First-principles data

compound & symmetry & method & result \\
\hline
Li$_{4}$PtRhO$_{6}$ & #5 & r2SCAN meta-GGA & energy separation to the next valence band of the same spin 0.10 eV \\
FeOF & P21 & r2SCAN+U & energy separation to the next valence band of the same spin 0.26 eV \\
NaCa$_{2}$MnCl$_{8}$ & #10 & r2SCAN+U+rVV10 & energy separation to the next valence band of the same spin 0.00 eV \\
SrMnHfN$_{3}$ & #11 & r2SCAN meta-GGA & energy separation to the next valence band of the same spin 0.41 eV \\
Na2Ca2ReO6 & C2/m & r2SCAN meta-GGA & energy separation to the next valence band of the same spin 2.50 eV \\
Rb4CeNp3S8 & R-3m & r2SCAN+rVV10 & energy separation to the next valence band of the same spin 0.14 eV; splitting between the highest spin-up and highest spin-down valence states 2.31 eV \\
CuMg(SO4)2 & P21/c & r2SCAN meta-GGA & energy separation to the next valence band of the same spin 0.10 eV \\
Ag$_{2}$CuFeF$_{7}$ & #15 & r2SCAN+U & energy separation to the next valence band of the same spin 0.00 eV \\
CdRu$_{2}$O$_{6}$ & #162 & r2SCAN meta-GGA & energy separation to the next valence band of the same spin 0.00 eV \\
FePa2S6 & P21/c & r2SCAN meta-GGA & energy separation to the next valence band of the same spin 0.06 eV \\
LaY$_{3}$Cr$_{4}$O$_{12}$ & #6 & r2SCAN+U & energy separation to the next valence band of the same spin 0.02 eV \\
Cu(SCN)$_{2}$ (copper dithiocyanate) & #2 & r2SCAN+rVV10 & energy separation to the next valence band of the same spin 0.05 eV \\
PbCdMn$_{2}$F$_{8}$ & #65 & r2SCAN+U & energy separation to the next valence band of the same spin 0.02 eV \\
SrGdCuTeSe$_{2}$ & #63 & r2SCAN+rVV10 & energy separation to the next valence band of the same spin 0.09 eV \\
spinel ZnFe2O4 & Fd-3m & r2SCAN+U & energy separation to the next valence band of the same spin 0.00 eV \\
6H-perovskite Ba$_{3}$LaRu$_{2}$O$_{9}$ & - & r2SCAN meta-GGA & energy separation to the next valence band of the same spin 0.00 eV \\